Calculated properties

DFT-PBEsol run on trigonal La2O3 (P-3m1), A-type structure, in shear on (0001) along [-12-10], other stresses relaxed (remark: the same calculation in r2SCAN missed its lab check; another distortion may set in much earlier; the functionals may not fail in the same way; the indices depend on the axes' setting, which may be turned 180° about c from the usual one) finished: τ_ideal (true shear stress, first peak) = 5.00 GPa
DFT-r2SCAN run on AlN (P6_3mc), ordered alloy formed by replacing 1 out of every 6 Al atoms with B, WZ structure, P31m Al5BN6 cell, charge state q = 0, (10-10)[-12-10] shear loading, other σij = 0 (remark: not checked against measurements; earlier instabilities weren't tested; the crystal gives way abruptly) finished: τ_ideal (true shear stress, first peak) = 20.5 GPa, engineering shear strain at peak shear stress = 20.1 %
RPBE run on cubic Ge (Fd-3m), pure shear stress on the (111) plane in the [1-10] direction (remark: the same calculation in r2SCAN missed its lab check) finished: τ_ideal (true shear stress, first peak) = 5.65 GPa
DFT-PBEsol run on cubic NiAl (Pm-3m), pure shear stress on the (112) plane in the [-1-11] direction (remark: the same calculation in r2SCAN missed its lab check) finished: τ_ideal (true shear stress, first peak) = 8.33 GPa
DFT-PBEsol run on Si (Fd-3m), ordered alloy with Sn on 1 of 8 Si sites, neutral Si7Sn cell of symmetry P-43m, in shear on (111) along [11-2], other stresses relaxed (remark: not checked against measurements; earlier instabilities weren't tested) finished: τ_ideal (true shear stress, first peak) = 5.34 GPa, engineering shear strain at peak shear stress = 26.4 %, relative change in ideal shear strength τ_max vs. the pure host = -20.3 %
RPBE run on tetragonal WSi2 (I4/mmm), C11b, shear along [1-11] on (110) superimposed on a constant 8 GPa hydrostatic pressure, remaining stresses relaxed, stress and strain zeroed at the hydrostatic state (remark: not checked against measurements) finished: τ_ideal (true shear stress, first peak) = 29.3 GPa, engineering shear strain at peak shear stress = 24.5 %
DFT-r2SCAN run on Al3Sc (Pm-3m), L12 structure, in shear on (111) along [1-10], other stresses relaxed (remark: this method missed its lab check) finished: τ_ideal (true shear stress, first peak) = 8.37 GPa, τ_ideal/G = 0.099
HSE06 on r2SCAN geometries run on C (Fd-3m), in shear on (110) along [1-10], other stresses relaxed (remark: the same calculation in r2SCAN missed its lab check; another distortion may set in much earlier) finished: theoretical shear strength estimated at the r2SCAN peak-stress strain = 149.2 GPa
RPBE run on cubic Au (Fm-3m), pure shear stress on the (111) plane in the [11-2] direction (remark: the same calculation in r2SCAN missed its lab check; so low a stress is rough, and there may be a later peak) finished: τ_ideal (true shear stress, first peak) = 0.51 GPa
DFT-PBEsol run on hexagonal SiC (P6_3mc), 4H polytype, pure shear stress on the (10-10) plane in the [0001] direction (remark: the same calculation in r2SCAN missed its lab check) finished: τ_ideal (true shear stress, first peak) = 32.4 GPa
HSE06 on r2SCAN geometries run on cubic CaF2 (Fm-3m), C1 fluorite lattice, fully relaxed shear along [11-2] on the (111) plane (remark: the same calculation in r2SCAN missed its lab check; in r2SCAN an instability sets in before the peak) finished: theoretical shear strength estimated at the r2SCAN peak-stress strain = 8.92 GPa
DFT-PBEsol run on hexagonal Ru (P6_3/mmc), pure shear stress on the (10-10) plane in the [0001] direction (remark: the same calculation in r2SCAN missed its lab check) finished: τ_ideal (true shear stress, first peak) = 19.8 GPa
DFT-r2SCAN run on hexagonal TaN (P-6m2), WC structure, sheared on (0001) along [1-100] with a constant superimposed hydrostatic tensile stress of 2 GPa, otherwise relaxed, stress and strain measured from the prestressed state (remark: not checked against measurements) finished: τ_ideal (true shear stress, first peak) = 28.2 GPa, engineering shear strain at peak shear stress = 15.8 %
DFT-r2SCAN run on cubic MgO (Fm-3m), pure shear stress on the (111) plane in the [11-2] direction (remark: this method missed its lab check; in r2SCAN an instability sets in before the peak) finished: τ_ideal (true shear stress, first peak) = 30.1 GPa, τ_ideal/G = 0.243
RPBE run on Ir (Fm-3m), in shear on (110) along [1-10], other stresses relaxed (remark: the same calculation in r2SCAN missed its lab check; in r2SCAN an instability sets in before the peak) finished: τ_ideal (true shear stress, first peak) = 28.8 GPa
HSE06 on r2SCAN geometries run on hexagonal GaN (P6_3mc), wurtzite, (11-20)[0001] shear, all other stress components relaxed (remark: the same calculation in r2SCAN missed its lab check; in r2SCAN an instability sets in before the peak) finished: theoretical shear strength estimated at the r2SCAN peak-stress strain = 29.6 GPa
RPBE run on Cu (Fm-3m), in shear on (111) along [-1-12], other stresses relaxed (remark: the same calculation in r2SCAN missed its lab check; in r2SCAN an instability sets in before the peak) finished: τ_ideal (true shear stress, first peak) = 8.16 GPa
DFT-r2SCAN run on GaAs (F-43m), ordered alloy formed by replacing 1 out of every 8 As atoms with Sb, electrically neutral F-43m cell of Ga8As7Sb, shear loading along [11-2] on (111), fully relaxed apart from the imposed shear (remark: not checked against measurements; earlier instabilities weren't tested) finished: τ_ideal (true shear stress, first peak) = 5.74 GPa, engineering shear strain at peak shear stress = 31.5 %, relative change in ideal shear strength τ_max vs. the pure host = -9.7 %
DFT-r2SCAN run on tetragonal ZrO2 (P4_2/nmc), tetragonal structure, in shear on (010) along [001], other stresses relaxed (remark: this method missed its lab check) finished: τ_ideal (true shear stress, first peak) = 0.83 GPa, τ_ideal/G = 0.030
DFT-r2SCAN run on cubic RuAl (Pm-3m), pure shear stress on the (110) plane in the [1-11] direction (remark: this method missed its lab check; in r2SCAN an instability sets in before the peak) finished: τ_ideal (true shear stress, first peak) = 19.1 GPa, τ_ideal/G = 0.186
DFT-PBEsol run on cubic Ta (Im-3m), pure shear stress on the (110) plane in the [1-10] direction (remark: the same calculation in r2SCAN missed its lab check; the functionals may not fail in the same way) finished: τ_ideal (true shear stress, first peak) = 11.3 GPa
RPBE run on rhombohedral LiNbO3 (R3c), LiNbO3-type, (0001)[-1100] shear, other stress components relaxed (remark: the same calculation in r2SCAN missed its lab check; the structure may change to another form before the highest stress) finished: τ_ideal (true shear stress, first peak) = 5.07 GPa
RPBE run on monoclinic HfO2 (P2_1/c), baddeleyite-type, a < b < c setting, β = 100°, relaxed (pure) shear on the (101)[010] slip system (remark: the same calculation in r2SCAN missed its lab check) finished: τ_ideal (true shear stress, first peak) = 8.03 GPa
DFT-PBEsol run on cubic ZrN (Fm-3m), pure shear stress on the (111) plane in the [11-2] direction (remark: the same calculation in r2SCAN missed its lab check; in r2SCAN an instability sets in before the peak) finished: τ_ideal (true shear stress, first peak) = 44.2 GPa